First-principles data

[RPBE ΔSCF on r²SCAN+rVV10 geometries] bare Rh(111), Cl atom (in Cl4Nb; bonded to Nb, and to Rh of the surface; one of 3 alike) of reacted NbCl5 (split into Cl4Nb (on Rh) and Cl (on Rh)), coverage 1.01 per nm² (remark: not checked against measurements; other products may be lower): core-level Cl 2p3/2 binding-energy shift (relative to Cl bonded to Nb in gaseous NbCl5, a mean over 5 such atoms, after adding the adsorbate-free surface's work function) = -2.25 eV
[r²SCAN ΔSCF on r²SCAN+rVV10 geometries] bare GaAs (110) substrate, Cl atom (bonded to Ga of the surface) of the adsorbed product of the step TiCl4 → TiCl3* + Cl*, coverage 0.74 per nm² (remark: not checked against measurements; the product may have lower forms): core-level Cl 2p3/2 binding-energy shift (relative to Cl bonded to Ti in gaseous TiCl4) = -3.17 eV, initial-state part of the Cl 2p3/2 shift (relative to Cl bonded to Ti in gaseous TiCl4) = -1.54 eV, final-state (screening) part of the Cl 2p3/2 shift (relative to Cl bonded to Ti in gaseous TiCl4) = -1.63 eV
[r²SCAN ΔSCF on r²SCAN+rVV10 geometries] bare Ta(110) slab, Cl atom (bonded to Hf, and to Ta of the surface; one of 2 alike) of intact adsorbed HfCl4, coverage 0.81 per nm² (remark: not checked against measurements; partly dissociated, with a bond stretched by over 18%): core-level Cl 2p3/2 binding-energy shift (relative to Cl bonded to Hf in gaseous HfCl4, after adding the adsorbate-free surface's work function) = -1.90 eV, initial-state part of the Cl 2p3/2 shift (relative to Cl bonded to Hf in gaseous HfCl4, after adding the adsorbate-free surface's work function) = 0.68 eV, final-state (screening) part of the Cl 2p3/2 shift (relative to Cl bonded to Hf in gaseous HfCl4, after adding the adsorbate-free surface's work function) = -2.58 eV
[r²SCAN ΔSCF on r²SCAN+rVV10 geometries] half-monolayer (2×1) phase of O in triply coordinated sites on Mo(110), Cl atom (in Cl4W; bonded to W; one of 2 alike) of reacted WCl5 (split into Cl4W (on Mo and O) and Cl (on Mo)), coverage 0.89 per nm² (remark: not checked against measurements; other products may be lower): core-level Cl 2p3/2 binding-energy shift (relative to Cl bonded to H in gaseous HCl, after adding the adsorbate-free surface's work function) = -4.03 eV, initial-state part of the Cl 2p3/2 shift (relative to Cl bonded to H in gaseous HCl, after adding the adsorbate-free surface's work function) = -0.25 eV, final-state (screening) part of the Cl 2p3/2 shift (relative to Cl bonded to H in gaseous HCl, after adding the adsorbate-free surface's work function) = -3.78 eV
[PBEsol ΔSCF on r²SCAN+rVV10 geometries] bare Cu(111) slab, Cl atom (in Cl2MoO; bonded to Mo, and to Cu of the surface; one of 2 alike) of the adsorbed product of the step MoO2Cl2 → MoOCl2* + O*, coverage 1.14 per nm² (remark: not checked against measurements; not fully relaxed in its magnetic state; the product may have lower forms): core-level Cl 2p3/2 binding-energy shift (relative to Cl bonded to Mo in gaseous MoO2Cl2, after adding the adsorbate-free surface's work function) = -2.80 eV
[RPBE ΔSCF on r²SCAN+rVV10 geometries] Ru(0001)-p(2×2)-O (θ = 1/4, hcp sites), Cl atom (bonded to Ta; one of 2 alike) of intact adsorbed TaCl5, coverage 0.99 per nm² (remark: not checked against measurements): core-level Cl 2p3/2 binding-energy shift (relative to Cl bonded to Ta in gaseous TaCl5, a mean over 5 such atoms, after adding the adsorbate-free surface's work function) = -2.87 eV
[r²SCAN ΔSCF on r²SCAN+rVV10 geometries] bare monoclinic ZrO2(-111), Cl atom (in Cl5W; bonded to W; Cl-W 2.27 Å; one of 2 alike) of reacted WCl6 (split into Cl5W (on O and Zr) and Cl (on Zr)), coverage 0.75 per nm² (remark: not checked against measurements; other products may be lower; less sure, as electrons probably drifted into a level that the hole pulls down): core-level Cl 2p3/2 binding-energy shift (relative to Cl bonded to W in gaseous WCl6) = -1.07 eV, final-state (screening) part of the Cl 2p3/2 shift (relative to Cl bonded to W in gaseous WCl6) = -1.10 eV
[r²SCAN ΔSCF on r²SCAN+rVV10 geometries] bare Co(0001) slab, Cl atom (bonded to 3 Co of the surface; one of 3 alike) of the adsorbed product of the step MoCl3* → MoCl2* + Cl* (earlier: MoCl5 dissociates at its bond to Cl, then the fragment gives Cl to the face), coverage 1.19 per nm² (remark: not checked against measurements; the product may have lower forms): core-level Cl 2p3/2 binding-energy shift (relative to Cl bonded to H in gaseous HCl, after adding the adsorbate-free surface's work function) = -3.79 eV, initial-state part of the Cl 2p3/2 shift (relative to Cl bonded to H in gaseous HCl, after adding the adsorbate-free surface's work function) = 0.56 eV, final-state (screening) part of the Cl 2p3/2 shift (relative to Cl bonded to H in gaseous HCl, after adding the adsorbate-free surface's work function) = -4.35 eV
[r²SCAN ΔSCF on r²SCAN+rVV10 geometries] hydroxylated wurtzite ZnO(0001), with 5.6 bridging OH per nm², Cl atom (bonded to 2 F, and to O of the surface) of intact adsorbed ClF3, coverage 0.92 per nm² (remark: not checked against measurements; the slab has an unscreened polarization field; partly dissociated, with a bond stretched by over 18%; at best metastable, as a reacted form is lower; a bond of the surface opens; less sure, as electrons probably drifted into a level that the hole pulls down): core-level Cl 2p3/2 binding-energy shift (relative to Cl bonded to 3 F in gaseous ClF3) = -6.22 eV, final-state (screening) part of the Cl 2p3/2 shift (relative to Cl bonded to 3 F in gaseous ClF3) = -2.99 eV
[r²SCAN ΔSCF on r²SCAN+rVV10 geometries] bare GaN(10-10), Cl atom (bonded to Al, and to Ga of the surface; one of 2 alike) of intact adsorbed AlCl3, coverage 1.01 per nm² (remark: not checked against measurements; at best metastable, as a reacted form is lower): core-level Cl 2p3/2 binding-energy shift (relative to Cl bonded to Al in gaseous AlCl3) = -2.40 eV, initial-state part of the Cl 2p3/2 shift (relative to Cl bonded to Al in gaseous AlCl3) = -0.42 eV, final-state (screening) part of the Cl 2p3/2 shift (relative to Cl bonded to Al in gaseous AlCl3) = -1.98 eV
[HSE06 ΔSCF on r²SCAN+rVV10 geometries] AlN(0001), with three F for every four top Al atoms, Cl atom (bonded to Si, and to Al of the surface) of intact adsorbed SiMe3Cl, coverage 1.00 per nm² (remark: not checked against measurements; the slab has an unscreened polarization field; at best metastable, as a reacted form is lower; a bond of the surface opens): core-level Cl 2p3/2 binding-energy shift (relative to Cl bonded to Si in gaseous SiMe3Cl) = 1.36 eV
[r²SCAN ΔSCF on r²SCAN+rVV10 geometries] a-Ta2O5 (4.7 OH/nm²), Cl atom (bonded to Ta of the surface; accepting an H bond from O) of reacted HCl (split into Cl (on Ta) and H (on O)), coverage 0.79 per nm² (remark: not checked against measurements; one small patch, and a learned potential made the glass; the surface is metastable, as it has a lower form; other products may be lower): core-level Cl 2p3/2 binding-energy shift (relative to Cl bonded to H in gaseous HCl) = -4.51 eV, initial-state part of the Cl 2p3/2 shift (relative to Cl bonded to H in gaseous HCl) = -1.88 eV, final-state (screening) part of the Cl 2p3/2 shift (relative to Cl bonded to H in gaseous HCl) = -2.63 eV
[r²SCAN ΔSCF on r²SCAN+rVV10 geometries] hydroxyl-covered monoclinic HfO2(-111) with OH densities of 2.3 nm⁻² (terminal) and 2.3 nm⁻² (bridging), Cl atom (in Cl2P; bonded to P, and to Hf of the surface) of reacted PCl3 (split into Cl2P (on Hf and O) and Cl (on Hf)), coverage 0.76 per nm² (remark: not checked against measurements; other products may be lower): core-level Cl 2p3/2 binding-energy shift (relative to Cl bonded to P in gaseous PCl3) = -2.12 eV, initial-state part of the Cl 2p3/2 shift (relative to Cl bonded to P in gaseous PCl3) = -0.72 eV, final-state (screening) part of the Cl 2p3/2 shift (relative to Cl bonded to P in gaseous PCl3) = -1.40 eV
[PBEsol ΔSCF on r²SCAN+rVV10 geometries] bare Ir(111) slab, Cl atom (bonded to W, and to Ir of the surface; Cl-W 2.55 Å, Cl-surface Ir 2.40 Å; one of 2 alike) of intact adsorbed WCl5, coverage 0.98 per nm² (remark: not checked against measurements): core-level Cl 2p3/2 binding-energy shift (relative to Cl bonded to H in gaseous HCl, after adding the adsorbate-free surface's work function) = -3.43 eV
[HSE06 ΔSCF on r²SCAN+rVV10 geometries] clean, dimerized Si0.5Ge0.5(100) with p(2x2) dimer buckling, Cl atom (bonded to Si of the surface) of reacted SiCl4 (split into Cl3Si (on Ge) and Cl (on Si)), coverage 0.82 per nm² (remark: not checked against measurements; one random arrangement of the alloy; other products may be lower): core-level Cl 2p3/2 binding-energy shift (relative to Cl bonded to Si in gaseous SiCl4) = -2.91 eV
[HSE06 ΔSCF on r²SCAN+rVV10 geometries] bare (010) face of beta-Ga2O3, Cl atom (in Cl2Si; bonded to Si; one of 2 alike) of reacted SiCl4 (split into Cl2Si (on O) and 2 × Cl (on Ga)), coverage 0.73 per nm² (remark: not checked against measurements; the surface is metastable, as it has a lower form; other products may be lower): core-level Cl 2p3/2 binding-energy shift (relative to Cl bonded to Si in gaseous SiCl4) = -1.11 eV
[PBEsol ΔSCF on r²SCAN+rVV10 geometries] unpassivated silicon (100) in the p(2×2) tilted-dimer structure, Cl atom (in Cl4Ta; bonded to Ta; one of 3 alike) of reacted TaCl5 (split into Cl4Ta (on Si) and Cl (on Si)), coverage 0.85 per nm² (remark: not checked against measurements; other products may be lower; less sure, as electrons probably drifted into a level that the hole pulls down): core-level Cl 2p3/2 binding-energy shift (relative to Cl bonded to Ta in gaseous TaCl5, a mean over 5 such atoms) = -1.92 eV
[r²SCAN ΔSCF on r²SCAN+rVV10 geometries] Si-terminated bare CoSi2(111) surface (outermost trilayer Si-Co-Si), Cl atom (bonded to Si and Co of the surface; one of 2 alike) of reacted SnCl4 (split into Cl2Sn (on Co and Si) and 2 × Cl (on Co and Si)), coverage 0.91 per nm² (remark: not checked against measurements; other products may be lower): core-level Cl 2p3/2 binding-energy shift (relative to Cl bonded to Sn in gaseous SnCl4, after adding the adsorbate-free surface's work function) = -2.13 eV, initial-state part of the Cl 2p3/2 shift (relative to Cl bonded to Sn in gaseous SnCl4, after adding the adsorbate-free surface's work function) = 0.65 eV, final-state (screening) part of the Cl 2p3/2 shift (relative to Cl bonded to Sn in gaseous SnCl4, after adding the adsorbate-free surface's work function) = -2.78 eV
[RPBE ΔSCF on r²SCAN+rVV10 geometries] bare W(110) slab, Cl atom (in AlCl2; bonded to Al, and to W of the surface) of the adsorbed product of the step AlCl3 → AlCl2* + Cl*, coverage 0.88 per nm² (remark: not checked against measurements; the product may have lower forms): core-level Cl 2p3/2 binding-energy shift (relative to Cl bonded to Al in gaseous AlCl3, after adding the adsorbate-free surface's work function) = -3.07 eV
[HSE06 ΔSCF on r²SCAN+rVV10 geometries] clean anatase-TiO2(101) slab, Cl atom (in ClF2; bonded to 2 F, and to O of the surface) of reacted ClF3 (split into ClF2 (on O) and F (on Ti)), coverage 0.86 per nm² (remark: not checked against measurements; other products may be lower; less sure, as electrons probably drifted into a level that the hole pulls down): core-level Cl 2p3/2 binding-energy shift (relative to Cl bonded to 3 F in gaseous ClF3) = -2.91 eV
[HSE06 ΔSCF on r²SCAN+rVV10 geometries] bare 4H-SiC(11-20), Cl atom (bonded to Si, and to Si of the surface) of intact adsorbed SiMe3Cl, coverage 0.93 per nm² (remark: not checked against measurements; at best metastable, as a reacted form is lower): core-level Cl 2p3/2 binding-energy shift (relative to Cl bonded to Si in gaseous SiMe3Cl) = 0.47 eV
[RPBE ΔSCF on r²SCAN+rVV10 geometries] clean C54-TiSi2(001), Cl atom (in Cl4Ta; bonded to Ta, and to Ti of the surface; Cl-Ta 2.43 Å, Cl-surface Ti 2.43 Å; one of 2 alike) of reacted TaCl5 (split into Cl4Ta (on Si and Ti) and Cl (on Ti)), coverage 0.64 per nm² (remark: not checked against measurements; the thin slab distorts; the surface is metastable, as it has a lower form; other products may be lower): core-level Cl 2p3/2 binding-energy shift (relative to Cl bonded to Ta in gaseous TaCl5, a mean over 5 such atoms, after adding the adsorbate-free surface's work function) = -2.83 eV
[PBEsol ΔSCF on r²SCAN+rVV10 geometries] SiO2(101) (α-cristobalite, single SiOH: 4.9 nm⁻²), Cl atom (in Cl3HOTa; bonded to Ta; Cl-Ta 2.26 Å) of the adsorbed product of the step O-TaCl4* + H2O → O-TaCl3(OH)* + HCl (earlier: TaCl5 binds at O-H and loses Cl as HCl), coverage 0.61 per nm² (remark: not checked against measurements; the product may have lower forms): core-level Cl 2p3/2 binding-energy shift (relative to Cl bonded to Ta in gaseous TaCl5, a mean over 5 such atoms) = -0.50 eV
[HSE06 ΔSCF on r²SCAN+rVV10 geometries] unpassivated germanium (100) in the p(2×2) tilted-dimer structure, Cl atom (bonded to Ta; Cl-Ta 2.26 Å) of intact adsorbed TaCl5, coverage 0.78 per nm² (remark: not checked against measurements; less sure, as electrons probably drifted into a level that the hole pulls down): core-level Cl 2p3/2 binding-energy shift (relative to Cl bonded to Ta in gaseous TaCl5, a mean over 5 such atoms) = -1.62 eV